We ran r2SCAN on Li$_{4}$SiO$_{5}$ (P2$_{1}$/m, No. 11) and found that its density is 2.41 g/cm³, its energy above competing phases is 109 meV/atom and its cohesive energy is 4.71 eV/atom.
We ran r2SCAN on GaCa$_{2}$Li (Fm-3m, No. 225) and found that its energy of formation is -0.31 eV per atom.